Calculated properties

BaMgSb2 (P4/nmm)
functional: r2SCAN+rVV10
reflectance (450 nm): 34 %
reflectance (550 nm): 25 %
reflectance (633 nm): 19 %
reflectance (650 nm): 19 %

IrNb2Ni2 (#127)
functional: DFT (r2SCAN)
reflectance (450 nm): 58 %
reflectance (550 nm): 54 %
reflectance (633 nm): 54 %
reflectance (650 nm): 54 %

Zr2RhIrGe2 (Pmc21)
functional: DFT (r2SCAN)
reflectance (450 nm): 48 %
reflectance (550 nm): 48 %
reflectance (633 nm): 52 %
reflectance (650 nm): 53 %

Ca3HRh2 (#15)
functional: DFT (r2SCAN)
reflectance (450 nm): 47 %
reflectance (550 nm): 47 %
reflectance (633 nm): 46 %
reflectance (650 nm): 46 %

Ti2Ni (I4/mcm)
functional: DFT (r2SCAN)
reflectance (450 nm): 51 %
reflectance (550 nm): 54 %
reflectance (633 nm): 56 %
reflectance (650 nm): 56 %

Hf2Nb2Zn (#139)
functional: DFT (r2SCAN)
reflectance (450 nm): 57 %
reflectance (550 nm): 52 %
reflectance (633 nm): 57 %
reflectance (650 nm): 57 %

BaSrPd2Tl4 (Amm2)
functional: DFT (r2SCAN)
reflectance (450 nm): 54 %
reflectance (550 nm): 55 %
reflectance (633 nm): 53 %
reflectance (650 nm): 53 %

CuY6Zn5 (#71)
functional: DFT (r2SCAN)
reflectance (450 nm): 47 %
reflectance (550 nm): 47 %
reflectance (633 nm): 48 %
reflectance (650 nm): 48 %

Al2GaZn (#194)
functional: DFT (r2SCAN)
reflectance (450 nm): 90 %
reflectance (550 nm): 90 %
reflectance (633 nm): 90 %
reflectance (650 nm): 90 %

Zr3Pt3In2Al (Amm2)
functional: DFT (r2SCAN)
reflectance (450 nm): 50 %
reflectance (550 nm): 57 %
reflectance (633 nm): 57 %
reflectance (650 nm): 56 %

Au3Sr5 (#140)
functional: DFT (r2SCAN)
reflectance (450 nm): 67 %
reflectance (550 nm): 71 %
reflectance (633 nm): 71 %
reflectance (650 nm): 71 %

AuCa3Zn3 (#12)
functional: DFT (r2SCAN)
reflectance (450 nm): 60 %
reflectance (550 nm): 64 %
reflectance (633 nm): 70 %
reflectance (650 nm): 72 %

Mo2Nb2Zr (#63)
functional: DFT (r2SCAN)
reflectance (450 nm): 55 %
reflectance (550 nm): 59 %
reflectance (633 nm): 62 %
reflectance (650 nm): 62 %

Zr3IrCu2Al3 (P-62m)
functional: DFT (r2SCAN)
reflectance (450 nm): 46 %
reflectance (550 nm): 50 %
reflectance (633 nm): 54 %
reflectance (650 nm): 54 %

MgNi6W (#123)
functional: DFT (r2SCAN)
reflectance (450 nm): 65 %
reflectance (550 nm): 64 %
reflectance (633 nm): 67 %
reflectance (650 nm): 67 %

AgGe4Ni3Y2 (#115)
functional: DFT (r2SCAN)
reflectance (450 nm): 44 %
reflectance (550 nm): 43 %
reflectance (633 nm): 50 %
reflectance (650 nm): 52 %

CaIr2NbTa (#119)
functional: DFT (r2SCAN)
reflectance (450 nm): 43 %
reflectance (550 nm): 41 %
reflectance (633 nm): 42 %
reflectance (650 nm): 42 %

Ga2LaPd2 (#129)
functional: DFT (r2SCAN)
reflectance (450 nm): 44 %
reflectance (550 nm): 58 %
reflectance (633 nm): 66 %
reflectance (650 nm): 66 %

AuLaMgSn (#216)
functional: DFT (r2SCAN)
reflectance (450 nm): 53 %
reflectance (550 nm): 62 %
reflectance (633 nm): 62 %
reflectance (650 nm): 60 %

CuPt5 (#12)
functional: DFT (r2SCAN)
reflectance (450 nm): 70 %
reflectance (550 nm): 74 %
reflectance (633 nm): 77 %
reflectance (650 nm): 77 %

Ca2Ga4IrPt3 (#115)
functional: DFT (r2SCAN)
reflectance (450 nm): 58 %
reflectance (550 nm): 62 %
reflectance (633 nm): 61 %
reflectance (650 nm): 61 %

BaCuAgSb2 (I-4m2)
functional: r2SCAN+rVV10
reflectance (450 nm): 48 %
reflectance (550 nm): 47 %
reflectance (633 nm): 49 %
reflectance (650 nm): 49 %

AuCaYZn (#216)
functional: DFT (r2SCAN)
reflectance (450 nm): 41 %
reflectance (550 nm): 40 %
reflectance (633 nm): 45 %
reflectance (650 nm): 47 %

SnTe4Zn2 (#111)
functional: r2SCAN+rVV10
reflectance (450 nm): 35 %
reflectance (550 nm): 31 %
reflectance (633 nm): 30 %
reflectance (650 nm): 30 %

AgCa2N2Ni (#47)
functional: DFT (r2SCAN)
reflectance (450 nm): 28 %
reflectance (550 nm): 26 %
reflectance (633 nm): 29 %
reflectance (650 nm): 30 %

Ag4La3Sn4 (#71)
functional: DFT (r2SCAN)
reflectance (450 nm): 52 %
reflectance (550 nm): 49 %
reflectance (633 nm): 49 %
reflectance (650 nm): 49 %

Al2GaSc (#123)
functional: DFT (r2SCAN)
reflectance (450 nm): 66 %
reflectance (550 nm): 65 %
reflectance (633 nm): 61 %
reflectance (650 nm): 60 %

BaGe2Rh2Sr (#99)
functional: r2SCAN+rVV10
reflectance (450 nm): 34 %
reflectance (550 nm): 39 %
reflectance (633 nm): 50 %
reflectance (650 nm): 52 %

Fe6GeZn (#187)
functional: DFT (r2SCAN)
reflectance (450 nm): 56 %
reflectance (550 nm): 56 %
reflectance (633 nm): 57 %
reflectance (650 nm): 58 %

Ga2ScSrZn2 (#164)
functional: DFT (r2SCAN)
reflectance (450 nm): 50 %
reflectance (550 nm): 50 %
reflectance (633 nm): 57 %
reflectance (650 nm): 57 %

Ba2RhIr3Sn4 (P-4m2)
functional: DFT (r2SCAN)
reflectance (450 nm): 46 %
reflectance (550 nm): 56 %
reflectance (633 nm): 52 %
reflectance (650 nm): 52 %

La3MgO (#221)
functional: r2SCAN+rVV10
reflectance (450 nm): 60 %
reflectance (550 nm): 67 %
reflectance (633 nm): 68 %
reflectance (650 nm): 67 %